Calculated properties

According to PBE, the (100) surface of YAlGe (Cmcm) (8.1 Å film) has a mean nearest-neighbour (NN) spacing of 2.772 angstrom, an extent of the slab's atomic coordinates along the surface normal of 6.141 angstrom and a separation of the closest pair of atoms of 2.688 angstrom.
At the r2SCAN level, the (10-11) facet of LaAu2 (P6/mmm) (5.4 Å thin film) shows a mean nearest-neighbour (NN) spacing of 2.846 angstrom, an extent of the slab's atomic coordinates along the surface normal of 3.404 angstrom and a separation of the closest pair of atoms of 2.755 angstrom.
According to r2SCAN, the (11-20) facet of PbSnSeTe (R3m) (6.6 Å thin film) has a mean nearest-neighbour (NN) spacing of 2.798 angstrom, an extent of the slab's atomic coordinates along the surface normal of 4.558 angstrom and a separation of the closest pair of atoms of 2.534 angstrom.
At the PBEsol level, the (11-20) surface of Ti2OS2 (P-6m2) (8.4 Å film) shows a mean nearest-neighbour (NN) spacing of 2.156 angstrom, an extent of the slab's atomic coordinates along the surface normal of 7.049 angstrom and a separation of the closest pair of atoms of 1.793 angstrom.